Simulation summary

At the SCAN+rVV10 level, WO2Cl2 [Pmc21] shows a formation enthalpy of -1.8 eV atom⁻¹. Experimentally, WO2Cl2 (phase not stated) has a formation enthalpy of -186.5 kcal/mol (298 K).

At the r2SCAN level, AsCl6MgRb [P312] shows a formation enthalpy of -1.6 eV atom⁻¹.

At the r2SCAN level, Al2Ga2InSb5 [Cm] shows a formation enthalpy of -0.2 eV atom⁻¹.

At the r2SCAN level, Al4InP4Sb [R3m] shows a formation enthalpy of -0.5 eV atom⁻¹.

At the HSE06 level, Cl2Fr2I4Mn [I4/mmm] shows a formation enthalpy of -1.2 eV atom⁻¹.

At the LDA level, KInO2 [P63/mmc] shows a formation enthalpy of -2.0 eV atom⁻¹.

At the AM05 level, RuZn2Zr2 [I4/mmm] (remark: doubtful: it includes the strain energy of another functional's geometry) shows a formation enthalpy of -0.3 eV atom⁻¹.

According to optB86b-vdW, ordered InP0.75Sb0.25 [Amm2] (remark: doubtful: it includes the strain energy of another functional's geometry) has a formation enthalpy of -0.1 eV atom⁻¹.

According to HSE06, Au4La [I4/mmm] has a formation enthalpy of -0.6 eV atom⁻¹.

At the r²SCAN+D3(BJ)-ATM level, HgZnSe2 [I-42d] shows a formation enthalpy of -0.5 eV atom⁻¹.

According to r2SCAN, BiGeV [I4mm] has a formation enthalpy of 0.2 eV atom⁻¹.

At the WC level, O3S3ScSr2W [Cm] shows a formation enthalpy of -2.3 eV atom⁻¹.

At the RPA@r²SCAN level, rock salt SnTe (remark: doubtful: it includes the strain energy of another functional's geometry) shows a formation enthalpy of -0.3 eV atom⁻¹. Experimentally, SnTe (Fm-3m) has a formation enthalpy of -61.2 kJ/mol (NaCl structure (B1), 298 K).

According to PBEsol, CoIO6Sr [P312] has a formation enthalpy of -1.4 eV atom⁻¹.

According to r2SCAN, ordered CdSe0.5Te0.5 [I-42d] has a formation enthalpy of -0.7 eV atom⁻¹.

According to LDA, BMgNi3 [Pm-3m] has a formation enthalpy of -0.3 eV atom⁻¹.